First-principles data

Cd4Mg2SeSTe4 (C2) by PBEsol0+SOC → E_mix (ref. MgCd2SeTe2 and MgCd2STe2, both C2) -0.219 meV per atom